We ran HSE06 on Al$_{3}$Pt [P6$_{3}$/mmc] and found that its cell volume per atom is 15.8 Å³ per atom.
When Br$_{6}$Cu$_{2}$Mo [R$\bar{3}$] (ε$_{biax}$ = -2.4% in the (0001) plane) is calculated with LDA, the D(E) averaged from about 0.2 eV below to about 0.2 eV above E$_{F}$ is 0.467 states/eV per atom, the degree of spin polarisation around E$_{F}$ is 99.63 % and the largest single-site spin moment (m$_{max}$) is 2.035 Bohr magnetons.
We ran LAK on LaAuGa3 [I4mm] and found that its cell volume per atom is 21.4 Å³ per atom.
When CaMg$_{3}$O$_{2}$S$_{2}$ [C2] is calculated with r²SCAN, the mean Ca-site bond distance (CN = 2) is 2.296 Å.